DFT results

Compound	System	Method	Remark	Result
freestanding HfO2 membrane with (010) faces and 3 cation layers, derived from the polar oIII polymorph (Pca2_1)	polar axis [001], no adsorbates	r2SCAN+rVV10	not checked against measurements; it may have no barrier to the lower form; only metastable; the k-mesh can miss a band edge	ionization potential (IP) at the face with the higher vacuum level 7.40 eV; ionization potential (IP) at the face with the lower vacuum level 7.18 eV; electron affinity (E_vac − E_C), higher-E_vac face 3.71 eV; electron affinity (EA) on the lower-vacuum-level side 3.48 eV; calculated E_gap (counting any surface states) 3.69 eV
freestanding ZrO2 membrane with (001) faces and 4 cation layers, derived from the polar oIII polymorph (Pca2_1)	spontaneous polarization along c, (1×2) supercell, 1 O²⁻/53 Å² shifted from the − face to the + face	HSE06 on r2SCAN+rVV10 geometries	not checked against measurements; it may have no barrier to the lower form; only metastable; the k-mesh can miss a band edge	ionisation energy of the positively polarised face 7.15 eV; ionization potential (IP) of the negative polar face 8.04 eV; E_vac − E_CBM at the positive polar face 2.86 eV; electron affinity E_vac − E_C on the side with negative bound polarization charge 3.75 eV; calculated E_gap (counting any surface states) 4.29 eV
unsupported 16-cation-layer Hf0.5Zr0.5O2 (112) slab cleaved from the tetragonal P42/nmc phase	hkl relative to a 3.6 Å × 3.6 Å × 5.2 Å cell, alternating Hf and Zr cation planes, unpassivated	one-shot HSE06 on r2SCAN+rVV10 orbitals and geometries	not checked against measurements; it may have no barrier to the lower form; only metastable; the k-mesh can miss a band edge	ionisation energy (mean of both faces) 7.28 eV; E_ea averaged over the two sides 1.96 eV; calculated E_gap (counting any surface states) 5.32 eV
vacuum-separated HfO2 (001) slab containing 6 cation layers and constructed from the monoclinic structure (space group P21/c)	2×1 cell, bare, doped with 2 Gd for Hf and 1 O vacancy per 53 Å² cell, dopants in the outermost cation layer	one-shot HSE06 on r2SCAN+rVV10 orbitals and geometries	not checked against measurements; includes a lasting rearrangement of the host; the k-mesh can miss a band edge; 4f levels left out	depth of the valence band maximum below the vacuum level of the face near the dopants 6.95 eV; IE (face away from the dopants) 8.16 eV; electron affinity of the surface near the dopants 1.90 eV; EA (far face) 3.10 eV; calculated E_gap (counting any surface states) 5.06 eV